TiNbGe (P-62m), (10-10) surface, 17.8 Å film / r²SCAN / WF 4.18 eV